crystal, space group, theory, result
defect stannite ZnGa2Se4, I-42m, PBEsol, "frequency of the lowest Γ-point optical mode (negative values denote imaginary frequencies) 77.19 1/cm; direction-averaged lattice contribution to the thermal conductivity at room temperature 7.789 W/m·K; κL (⊥ c, 300 K) 8.399 W/m·K; κL,c(300 K) 6.569 W/m·K; lattice thermal conductivity (κxx + κyy + κzz)/3 at room temperature with one isotope per element 8.027 W/m·K"
Nb₃W₂Mo, #38, HSE06, mean density of states in a window of roughly ±0.2 eV centred on EF 0.610 states/eV per atom